Simulation summary

DFT-HSE06 predicts that Nb3Rh in Fm-3m, No. 225 (remark: doubtful: it includes the strain energy of another functional's geometry) has a relative energy vs. the Pm-3n polymorph of 115.8 meV per atom.
r2SCAN+rVV10 gives Ti3Te in Pm-3m, No. 221 (remark: doubtful: it includes the strain energy of another functional's geometry) a relative energy vs. the Pm-3n polymorph of 49.22 meV per atom.